Q: What does GFN1-xTB (tight binding) give for gallium mononitride (+1.5% [1$\bar{1}$00]/[0001] shear strain)?
A: The strain energy per atom is 0.386 meV per atom and the shearing stress is 0.633 GPa.

Task: estimate the PET-OMAD-S (machine-learned potential) result for trigonal Mo$_3$WHf$_2$N$_6$ (space group P3m1, No. 156) ((0001) in-plane biaxial strain of -2.25%, no out-of-plane cell relaxation).
Answer: strain energy per atom 22.62 meV per atom and mean in-plane normal stress in the tension-positive convention -16.51 GPa